Calculated properties

According to GFN1-xTB (tight binding), NbWSe₄ (P6̄m2, hexagonal) (biaxial ε∥ = +3.6%, (0001) plane) has a D(E) averaged from about 0.2 eV below to about 0.2 eV above EF of 0.826 states/eV per atom, a ΔE vs. the undeformed cell of 22.21 meV per atom and an average of the two in-plane principal stresses (tension taken as positive) of 5.016 GPa. At the PBE level, ordered CdSe₀.₂₅Te₀.₇₅ (P4̄m2, tetragonal) shows a cell volume per atom of 34.8 Å^3/atom. According to PBEsol, InSc3Al2N6 (P3m1) has a computed minimum direct band gap of 2.023 eV. At the HSE06 level, Zn₂NI (P3m1, trigonal) shows a computed bandgap of 1.26 eV.